We ran optB88-vdW//r²SCAN+rVV10 on the reaction [O]* + MoO2Cl2 → Cl* + [O]MoO2Cl* at a full inhibitor layer of pivalic acid (bound by tBuCOOH → C5H9O* + O* + ½ H2; 2.6 per nm²) on bare Mo(110) (1.54 nm² cell) (remark: not checked against measurements; what leaves is a radical) and found that its ΔE_rxn (separated reactants → separated products) is 3.05 eV.
We ran rev-vdW-DF2//r²SCAN+rVV10 on the reaction Hf(NMe2)4 → C8H23HfN4* + H* (by C-H scission; Hf(NMe2)4 = tetrakis(dimethylamido)hafnium) at a full inhibitor layer of FC6H4NH2 (bound by FC6H4NH2 → C6H5NF* + ½ H2; 2.7 per nm²) on bare W(110) (1.48 nm² cell) (remark: not checked against measurements; a product has no bond to the surface, and might desorb; other bonds change too) and found that its reaction energy to the adsorbed products, relative to the separated reactants is -2.67 eV.
We ran HSE06-D3(BJ)//r²SCAN+rVV10 on the reaction [C6H6N]H* + Ru(EtCp)2 → [C6H6N]Ru(EtCp)* + EtCpH (Ru(EtCp)2 = bis(ethylcyclopentadienyl)ruthenium) at a full inhibitor layer of aniline (bound by aniline → aniline*; 3.3 per nm²) on a-HfO2 with 6.7 F/nm² (cell footprint 1.19 nm²) (remark: not checked against measurements; one patch of a glass that a learned potential made; the slab has a lower form) and found that its ΔE_rxn (separated reactants → separated products) is 2.91 eV.
We ran optB88-vdW//r²SCAN+rVV10 on the reaction AlH3(NMe3) → AlH2(NMe3)* + H* (AlH3(NMe3) = trihydrido(trimethylamine)aluminium) at a full inhibitor layer of butanethiol (bound by BuSH → C4H9S* + ½ H2; 5.7 per nm²) on bare Ru(0001) (1.57 nm² cell) (remark: not checked against measurements; other bonds change too; the inhibitors move aside, over an unknown barrier) and found that its reaction energy to the adsorbed products, relative to the separated reactants is 0.23 eV.
We ran RPBE//r²SCAN+rVV10 on the reaction Ir(MeCp)(chd) → Ir(MeCp)* + chd* (Ir(MeCp)(chd) = (1,3-cyclohexadiene)(methylcyclopentadienyl)iridium) on bare Cu(111) (0.88 nm² cell) (remark: not checked against measurements) and found that its reaction energy to the adsorbed products, relative to the separated reactants is 0.74 eV.
When the reaction O-H* + Ir(MeCp)(chd) → O-Ir(chd)* + MeCpH (Ir(MeCp)(chd) = (1,3-cyclohexadiene)(methylcyclopentadienyl)iridium) on methylated amorphous SiO2 as a model for SiOCH, with 2.8 Si–CH3 nm⁻² and 1.4 OH nm⁻² (cell footprint 1.45 nm²) is calculated with ωB97M-V//r²SCAN+rVV10 (remark: not checked against measurements; one patch of a glass that a learned potential made; the slab may have a lower form), the reaction energy to the adsorbed products, relative to the separated reactants is 0.21 eV, the ΔE_rxn (separated reactants → separated products) is 1.53 eV, the energy of the separated products relative to the separated reactants, with surface annealing is 1.32 eV and the gaseous product desorption energy is 1.32 eV.
When the reaction [C6H6N]* + AlHMe2 → Me* + [C6H6N]AlHMe* (AlHMe2 = hydridodimethylaluminium) at a full inhibitor layer of aniline (bound by aniline → C6H6N* + ½ H2; 4.5 per nm²), less one molecule per cell, on bare (100) face of TiN (cell footprint 1.78 nm²) is calculated with rev-vdW-DF2//r²SCAN+rVV10 (remark: not checked against measurements; in the adsorbed product the ligand only bridges to the surface), the reaction energy to the adsorbed products, relative to the separated reactants is -1.16 eV.
When the reaction O-[C4H12NSi]* + Hf(NMe2)4 → O-Hf(NMe2)3* + [C4H12NSi]NMe2 (Hf(NMe2)4 = tetrakis(dimethylamido)hafnium) at a full inhibitor layer of bis(dimethylamino)dimethylsilane (bound by SiMe2(NMe2)2 + H* → SiC4H12N* + C2H7N; 2.8 per nm²), less one molecule per cell, on Co native oxide surface model: wurtzite CoO(0001), 5.7 OH/nm², all bridging (cell footprint 1.40 nm²) is calculated with optB88-vdW//r²SCAN+rVV10 (remark: not checked against measurements; this method nearly closes the oxide's gap), the ΔE_rxn (separated reactants → separated products) is -0.34 eV.
When the reaction O-H* + RuO4 → O-RuO3(OH)* on Si0.5Ge0.5(100) with Si-OH and Ge-H on every dimer, zigzagging between the two sides of the row (cell footprint 1.22 nm²) is calculated with HSE06-D3(BJ)//r²SCAN+rVV10 (remark: not checked against measurements; one random arrangement of the alloy), the reaction energy to the adsorbed products, relative to the separated reactants is -0.70 eV.
When the reaction MoO2Cl2 → MoOCl2* + O* at a full inhibitor layer of aniline (bound by aniline → C6H6N* + ½ H2; 3.9 per nm²) on distorted bare cubic TaN(100) surface (cell footprint 1.54 nm²) is calculated with optB88-vdW//r²SCAN+rVV10 (remark: not checked against measurements; its electronic state is in doubt; other bonds change too; the ideal slab's distortion is peculiar to this cell), the reaction energy to the adsorbed products, relative to the separated reactants is -3.06 eV.
When the reaction N-H* + Co(iPr-amd)2 → N-Co(iPr-amd)* + HiPr-amd (Co(iPr-amd)2 = bis(N,N'-diisopropylacetamidinato)cobalt) on non-crystalline Si3N4 with 4.3 surface NH2 and 4.3 surface NH per square nanometer (cell footprint 2.33 nm²) is calculated with ωB97M-V//r²SCAN+rVV10 (remark: not checked against measurements; its edge-sharing tetrahedra may be unusually reactive; one patch of a glass that a learned potential made; the slab has a lower form), the reaction energy to the adsorbed products, relative to the separated reactants is -1.33 eV, the ΔE_rxn (separated reactants → separated products) is -0.18 eV, the energy of the separated products relative to the separated reactants, with surface annealing is -0.30 eV and the gaseous product desorption energy is 1.14 eV.
We ran r²SCAN+rVV10 on the reaction MoCl5 → MoCl4* + Cl* at a full inhibitor layer of trimethoxy(phenyl)silane (bound by SiPh(OMe)3 + H* → SiC8H11O2* + CH4O; 1.8 per nm²) on OH-terminated amorphous Al2O3 (7.2 OH nm⁻²) (cell footprint 1.11 nm²) (remark: not checked against measurements; in the adsorbed product the ligand only bridges to the surface; one patch of a glass that a learned potential made; the slab has a lower form) and found that its reaction energy to the adsorbed products, relative to the separated reactants is -1.14 eV.
When the reaction [C4H9O3P]H* + Hf(NMe2)4 → [C4H9O3P]Hf(NMe2)3* + HNMe2 (Hf(NMe2)4 = tetrakis(dimethylamido)hafnium) at a full inhibitor layer of butylphosphonic acid (bound by BuPO3H2 + OH* → PC4H10O3* + H2O; 3.4 per nm²) on amorphous MoO3 with 4.1 OH per nm² (a model of molybdenum's native oxide) (1.46 nm² cell) is calculated with optB88-vdW//r²SCAN+rVV10 (remark: not checked against measurements; a chelated product may be lower; its electronic state is in doubt; may be too low, as electrons probably enter the slab's coarsely sampled conduction band; one patch of a glass that a learned potential made), the ΔE_rxn (separated reactants → separated products) is -2.14 eV.